Computed values

Task: estimate the DFT (r2SCAN) result for Ca3F4Mn2N2 [R-3m].
Answer: energy of formation -2.60 eV/atom

Q: What does r2SCAN+rVV10 give for AcAlCl6 [Cc]?
A: The energy of formation is -2.30 eV/atom.